First-principles data

PET-OMAD-S (machine-learned potential) gives tetragonal Hf3 S8 Sn1 in I-42m (remark: without LO-TO splitting) a highest zone-center phonon frequency of 398 cm-1.